Simulation summary

a 5-atom Cu cluster on bare InP(110), lowest form found, unreacted with the surface by r2SCAN+rVV10 (remark: this method missed its lab check; may include a change of the surface itself; an atom lies within the surface; includes a change of depth between the clusters; rests on an intact structure that is metastable against reacting with the surface) → energy to split into supported clusters of 3 and 2 atoms 0.37 eV
supported Mo_5 cluster on bare m-WO₃(001), lowest form found, unreacted with the surface by r2SCAN+rVV10 (remark: this method missed its lab check; includes a change of depth between the clusters; rests on an intact structure that is metastable against reacting with the surface) → energy to split into supported clusters of 3 and 2 atoms 0.22 eV